Simulation summary

At the harmonic transition-state theory on optB88-vdW//rev-vdW-DF2 level, the reaction Hf(NH3)Br2* → Hf(NH3)Br* + Br* on Hf/N-terminated HfN(100) (remark: the same calculation in rev-vdW-DF2 missed its lab check on barriers) shows a log10(k_1/s⁻¹), forward step, T = 200 °C of 5.6, a log10(k_1/s⁻¹), forward step, T = 300 °C of 6.8 and a log10(k_1/s⁻¹), forward step, T = 400 °C of 7.7.

At the ωB97M-V/SMD//B3LYP-D4 with 12 explicit outer waters and a learned potential's vibrations level, the aqueous conversion of [Sc(C2HO4)(H2O)5]²⁺ (capped trigonal prismatic, singlet, ligand bound by 2 carboxyl O, protonated at carboxyl O) to [Sc(C2HO4)(H2O)7]²⁺ (square antiprismatic, singlet, ligand bound by 1 carboxyl O, protonated at carboxyl O) (balanced by liquid water; ligand, in any protonation state: oxalate) (remark: not checked against measurements; unsure by about 10 kJ/mol) shows a standard Gibbs energy difference (products − reactants) at 25 °C of 35.0 kJ/mol.

At the HSE06 hybrid DFT level, a palladium dopant on a zirconium site in baddeleyite (zirconium dioxide) (net spin 1 μB at charge -1 and 0 μB at charge -2, in a metastable form at charge -2) (remark: a lower electronic state was found; the host also self-traps holes; such values missed their lab check) shows a luminescence band width at 0 K for capture of a hole by the defect with charge -2 of 0.52 eV.

According to binary-encounter-Bethe (BEB) theory on G0W0 levels//ωB97X-D3(BJ), gaseous GaMe2(tBu) (name: (tert-butyl)dimethylgallium) (remark: not checked against measurements) has a total electron impact ionisation cross-section at 70 eV of 21.9 Å², a total electron impact ionisation cross-section at 100 eV of 21.2 Å², a total electron impact ionisation cross-section at 200 eV of 16.8 Å², a total electron impact ionisation cross-section at 500 eV of 10.0 Å² and a total electron impact ionisation cross-section at 1000 eV of 6.16 Å².

According to r²SCAN on r²SCAN+rVV10 geometries, intact adsorbed Al(NMe2)3 on bare Rh(111) slab (coverage 1.01 per nm²) has an electron work function (EWF) with adsorbate of 3.31 eV.

At the DD-r²SCAN level, the complex formed by a carbon dopant on an arsenic site and a missing gallium atom in gallium(III) arsenide (GaAs) (net spin 0 μB at charge 0 and 1 μB at charge -1, in a metastable form at charge -1) (remark: the same atoms are lower as another defect; the pair isn't bound at some charges; other motions may carry the capture; such barriers missed their lab check, and real ones can be far lower) shows an E_b (Marcus), hole capture, q = -1 of 0.23 eV.

At the r2SCAN meta-GGA level, an N dangling bond (backed by two Si) near the interface of Si3N4 on Si(001) (3.0 Å into the amorphous Si3N4 from interface 1, total charge 0, reaction: N-H → bare N + H on a nearby anion) (remark: one path at one site in one model; only H's modes are counted; not checked against measurements) shows a ΔZPE of the forward barrier for H of -0.126 eV, a ΔZPE of the forward barrier for D of -0.089 eV, a ZPVE correction to the reverse reaction barrier with H of -0.144 eV, a change in reverse barrier height due to zero-point energy, D case of -0.102 eV, a ZPE correction to the reaction energy (H) of 0.018 eV and a zero-point energy contribution to ΔE of reaction, with deuterium of 0.013 eV.

According to harmonic transition-state theory on r²SCAN+rVV10//rev-vdW-DF2, *CH₂ICH → *CH₂CH + *I over W(110) (remark: the same calculation in rev-vdW-DF2 missed its lab check on barriers; the saddle is mainly another motion than the bond's breaking) has a log10(k_1/s⁻¹), forward step, T = 200 °C of 12.1, a log10(k_1/s⁻¹), forward step, T = 300 °C of 12.2, a log10(k_1/s⁻¹), forward step, T = 400 °C of 12.2 and a log10 of the reverse reaction rate per site in s⁻¹ at unit coverages and 300 °C of -12.4.

According to PBE0-D3(BJ)/SMD//B3LYP-D4 with no outer waters and a literature proton hydration energy, the half-reaction [WOF₅]⁻(aq) + e⁻ ⇌ [WOF₅]²⁻(aq) (remark: the same calculation in ωB97M-V/SMD missed its lab check; the method's mean absolute error on like measurements is 0.38 V) has a standard reduction potential E° versus the standard hydrogen electrode of -0.50 V.

According to r²SCAN+rVV10, a free-standing (010) slab of polar orthorhombic (Pca21) Hf₀.₅Zr₀.₅O₂ with 6 cation layers (polar axis c, Hf and Zr in alternate planes, 2×1 cell, bare, doped with 1 Ge for Hf per 53 Å² cell, dopants in the outermost cation layer) (remark: not checked against measurements; the k-mesh can miss a band edge) has a depth of the valence band maximum below the vacuum level of the face near the dopants of 7.83 eV, an ionization energy (IE) on the side opposite the dopants of 8.08 eV, an electron affinity of the surface near the dopants of 3.65 eV, an electron affinity (E_vac − E_C), far face of 3.90 eV and a calculated band-gap energy (counting any surface states) of 4.18 eV.

At the r2SCAN meta-GGA level, an In atom (bonded to 5 O at 2.04 to 2.27 Å) in amorphous multicomponent oxide with In, Ga and Zn cations in a mole ratio of 1:4:1 (defect-free, quenched sample 7) (remark: such values missed their lab check, which had only other elements; a learned potential made the glass; the sign means little, as η is near 1) shows a ¹¹⁵In quadrupolar coupling constant C_Q of -106 MHz and an asymmetry parameter of the nuclear quadrupole interaction of 0.92.

According to HSE06-D3(BJ)//r²SCAN+rVV10, the ligand transfer F* + AlCl(CH3)2 → CH3* + AlFCl(CH3), which hands CH3 to a top Al atom (originally bonded to 5 F) on α-AlF3(11-20) (1.39 nm² cell) (remark: not checked against measurements) has a ΔE_min of the bound states found relative to the separated reactants of -3.01 eV and an energy change from the most tightly bound state found to the separated products of 2.85 eV.

According to r²SCAN on r²SCAN+rVV10 geometries, an O atom (bonded to H and O; donating an H bond to O) of intact adsorbed H2O2 on pristine anatase TiO₂(101) (coverage 0.86 per nm²) (remark: less sure, as electrons probably drifted into a level that the hole pulls down) has a Q_Bader of O (final state, incl. core-hole charge) of -0.34 e and an adsorbate's uptake of Bader electrons in response to core ionisation (overstates the charge transfer) of 0.29.

According to harmonic transition-state theory on optB88-vdW//rev-vdW-DF2, the dissociation of adsorbed SiH₃Cl into adsorbed SiH₂Cl and H on the Cl-covered, Si-terminated TaSi₂(101̄2) surface (9.2 Cl nm⁻²) (1.53 nm² cell) (remark: the same calculation in rev-vdW-DF2 missed its lab check on clean surfaces' barriers; the layer has a lower arrangement that the search missed; the barrier may be too high, as the path starts above the reactants' lowest state; the surface itself rearranges; counts from the reactant's rearranged layer; the top may be too high, as its layer is in a higher form than the reactant's; may include a further rebuilding of the surface; the layer is metastable) has a log₁₀ of the reaction probability per gas-surface collision at 300 °C, without blocking by the layer of -15.9.

At the BEEF-vdW on rev-vdW-DF2 geometries level, an ordered monolayer of the carboxylic acid C13H10O2 (R-COOH → RCOO* + ½ H2, R = biphenyl-4-yl) on bare Co(0001) (3.81 molecules per nm², 2 per cell) (remark: not checked against measurements) shows an energy of reaction per attached molecule starting from the unfunctionalised substrate and the gas (negative if downhill) of -1.35 eV and a bare-surface work function Φ_0 of 5.14 eV.

At the r2SCAN meta-GGA level, an O atom (bonded to 2 In and 1 Zn; 2.98 Å from the defect) at an O vacancy holding one H (charge -1; as H on metal; the missing O was bonded to 3 In and 1 Zn; nearest metals In at 1.8 Å, In at 2.2 Å, Zn at 2.2 Å, In at 2.3 Å and Zn at 3.7 Å) in amorphous multicomponent oxide with In, Ga and Zn cations in a mole ratio of 2:1:2 (remark: such values missed their lab check; a learned potential made the glass; it may ionize in a larger cell; metals trap two of the electrons, and in HSE06 such forms are almost never as stable as charge +1) shows a ¹⁷O quadrupole coupling C_Q (eQV_zz/h) of 4.08 MHz and an asymmetry parameter of the nuclear quadrupole interaction of 0.15.

At the HSE06 hybrid DFT level, a silicon dopant on a hafnium site in hafnia (HfO₂) (space group Pca2₁, No. 29) (net spin 1 μB at charge -1 and 0 μB at charge -2) (remark: such energies were too low in their lab check) shows a vertical excitation energy from the defect level to the CBM, initial charge state -2 of 2.41 eV and an E_em for hole capture at q = -2 (vertical, if radiative) of 3.68 eV.

At the r2SCAN meta-GGA level, zincblende Al₀.₆₇Sc₀.₃₃N with 2.08% of the cations replaced by Si and 2.08% of the anions by C (stress-free, one quasi-random Al31Sc16SiCN47 cell) (remark: not checked against measurements) shows an a of 4.537 Å.

At the ωB97X-D3(BJ) level, the gas-phase reaction SiHCl₃ + PH₃ → PH₂SiHCl₂ + HCl shows an entropy change from separated reactants to the transition state on the singlet potential energy surface at 298 K and 1 bar of -136.1 J/(mol K) and a ΔZPE‡ (singlet, relative to separated reactants) of 0.3 kJ/mol.

According to r²SCAN on HSE06 geometries, the complex formed by a lanthanum dopant on a hafnium site and a tungsten dopant on a hafnium site in ordered Hf₀.₅Zr₀.₅O₂ (space group Pc, No. 7) (polar orthorhombic phase, Hf and Zr in alternate (001) planes, charge -1, spin 1, about C1 symmetry, nucleus: La with 8 O at 2.23 to 2.92 Å, part of the defect, 3.68 Å from the atom with the most spin) has a net spin within the atom's Voronoi cell of 0.005 electrons.

According to r²SCAN+rVV10, Pbcn-phase Hf₀.₇₅Zr₀.₂₅O₂ with Gd substituting 6.25% of the cations, compensated by O vacancies at 1.56% of O sites (stress-free, one quasi-random Hf23Zr7Gd2O63 cell) has a V per cation of 36.87 Å^3.

At the RPBE//r²SCAN+rVV10 level, the reaction Ge-O-H* + Ti(OMe)4 → Ge-O-Ti(OMe)3* + MeOH (next cycle's ligand exchange; following O-H* + GeCl4 → O-GeCl3* + HCl and then O-GeCl3* + H2O → O-GeCl2(OH)* + HCl and then O-GeCl2(OH)* + H2O → O-GeCl(OH)2* + HCl and then O-GeCl(OH)2* + H2O → O-Ge(OH)3* + HCl; the grafted Ge is bonded to one O of the surface) on SiO₂(101) (α-cristobalite, 4.9 single silanols/nm²) (1.63 nm² cell) (remark: r2SCAN+rVV10 missed its lab check on barriers) shows an activation energy from the adsorbed state of 0.39 eV, an energy of the transition state with respect to the infinitely separated reactants of 0.77 eV, an activation barrier for the reverse reaction, starting from the adsorbed products of 0.56 eV and an overall ΔE‡ including the desorption step (greatest rise from any state to any that follows it) of 0.77 eV.

At the DD-PBE0 on HSE06 geometries level, the complex formed by a beryllium dopant on a gallium site and a lithium dopant on a gallium site in β-gallium(III) oxide (space group C2/m, No. 12) (charge 0, spin 1/2, on the Ga site with 4 O at a mean 1.84 Å and the Ga site with 4 O at a mean 1.84 Å, about C1 symmetry, nucleus: O with 2 Ga at 1.87 to 1.96 Å and 1 Li at 1.93 Å, with the most spin) shows an isotropic ¹⁷O hyperfine constant A_iso of -78.1 MHz, an anisotropic ¹⁷O hyperfine coupling constant b (A∥ = a + 2b) of -105 MHz, an e²qQ/h for ¹⁷O of -9.20 MHz and a net spin within the atom's Voronoi cell of 0.664 electrons.

According to transition-state theory on HSE06-D3(BJ)//r²SCAN+rVV10, the reaction PCl3(g) → PCl2* + Cl* (dissociative adsorption) at the two atoms of one dimer (bare Ge and bare Ge) on otherwise H-terminated Ge(001)-(2×1) (2.56 nm² cell) (remark: r2SCAN+rVV10 missed its lab check on barriers; a higher saddle may lie on the way) has a log10 of the gas-surface reaction rate in s⁻¹ per free site at a reactant gas pressure of 1 Torr and 300 °C of 2.9, a log10 of the gas-surface reaction rate in s⁻¹ per free site at a reactant gas pressure of 1 Torr and 400 °C of 2.7, a log10 of the gas-surface reaction rate in s⁻¹ per free site at a reactant gas pressure of 1 Torr and 500 °C of 2.5, a log10(k/s⁻¹) from the adsorbed state at 300 °C of 6.1, a log10(k/s⁻¹) from the adsorbed state at 400 °C of 7.1 and a log10(k/s⁻¹) from the adsorbed state at 500 °C of 7.8.